formula  symmetry  method  electron effective mass mn* (density of states) [m₀]  effective density of states in the conduction band at 300 K [cm^-3]  ΔE to next CB [eV]  hole effective mass mp* [m₀]  hole density-of-states effective mass [m₀]  hole effective density of states (Nv) at 300 K [cm^-3]
C₁₆H₁₂Br₂N₄O  Fdd2, no. 43  r2SCAN+rVV10  8.3  6e+20  0.00  5.9  7.6  5.2e+20
Rb₂PbCl₄F₂  C2/m, no. 12  r2SCAN+rVV10  1.3  3.6e+19  4.61  1.8  4.5  2.4e+20